Calculated properties

α-cristobalite SiO2(101) with 4.9 single silanols per nm², reaction O-SiH3* + H2O2 → O-SiH2(OH)* + H2O (oxidant's insertion; following O-H* + SiH3(NiPr2) → O-SiH3* + HNiPr2; the grafted Si is bonded to one O of the surface), 1.63 nm² cell
functional: transition-state theory on r2SCAN+rVV10
remark: not checked against measurements
base-10 logarithm of the rate constant (s⁻¹) at 100 °C, with the adsorbed state as the initial state: 3.4
base-10 logarithm of the rate constant (s⁻¹) at 200 °C, with the adsorbed state as the initial state: 5.1